Q: What does MACE-MPA-0 (machine-learned potential) give for sodium silver ruthenium chloride (NaAgRuCl$_6$) in No. 149?
A: The elastic stiffness coefficient c$_{44}$ is 3.44 GPa, the polycrystalline Poisson's ratio ν (Hill average) is 0.357, the longitudinal sound speed in the polycrystalline material is 2.512 km s⁻¹, the speed of sound (shear waves, polycrystal) is 1.184 km s⁻¹ and the Debye temperature from elastic wave velocities is 133.0 K.

Task: estimate the PET-MAD-S 1.6 (machine-learned potential) result for barium iridium germanide (BaIrGe) in No. 129.
Answer: elastic stiffness coefficient c$_{44}$ 4.35 GPa and polycrystalline Poisson's ratio ν (Hill average) 0.269

Task: estimate the PET-OMat-S (machine-learned potential) result for K2AgCoCl6 in P-3m1.
Answer: elastic stiffness coefficient c$_{44}$ 1.38 GPa and polycrystalline Poisson's ratio ν (Hill average) 0.335

Task: estimate the HSE06 result for intermetallic TiAg in No. 123.
Answer: elastic stiffness coefficient c$_{44}$ 65.50 GPa

Q: What does SevenNet-l3i5 (machine-learned potential) give for intermetallic Fe$_6$CoNi$_3$ in No. 99?
A: The elastic stiffness coefficient c$_{44}$ is 128.9 GPa, the polycrystalline Poisson's ratio ν (Hill average) is 0.196, the longitudinal sound speed in the polycrystalline material is 4.759 km s⁻¹, the speed of sound (shear waves, polycrystal) is 2.926 km s⁻¹ and the Debye temperature from elastic wave velocities is 427.0 K.

Task: estimate the PET-OMat-S (machine-learned potential) result for intermetallic HfZr$_3$Pt$_4$Pd$_8$ in No. 139.
Answer: elastic stiffness coefficient c$_{44}$ 100.1 GPa, polycrystalline Poisson's ratio ν (Hill average) 0.301, longitudinal sound speed in the polycrystalline material 4.744 km s⁻¹, speed of sound (shear waves, polycrystal) 2.531 km s⁻¹ and Debye temperature from elastic wave velocities 331.8 K

Q: What does PET-OMat-S (machine-learned potential) give for palladium silicide (Pd$_6$Si) in No. 123 (same cell size and shape as Au$_6$Si)?
A: The elastic stiffness coefficient c$_{44}$ is 22.00 GPa, the polycrystalline Poisson's ratio ν (Hill average) is 0.334, the longitudinal sound speed in the polycrystalline material is 3.245 km s⁻¹, the speed of sound (shear waves, polycrystal) is 1.619 km s⁻¹ and the Debye temperature from elastic wave velocities is 206.2 K.

Q: What does Stillinger-Weber (force field) give for Cd$_6$Hg$_2$Se$_5$Te$_3$ in No. 156?
A: The elastic stiffness coefficient c$_{44}$ is 21.18 GPa, the polycrystalline Poisson's ratio ν (Hill average) is 0.294, the longitudinal sound speed in the polycrystalline material is 3.501 km s⁻¹, the speed of sound (shear waves, polycrystal) is 1.891 km s⁻¹ and the Debye temperature from elastic wave velocities is 202.3 K.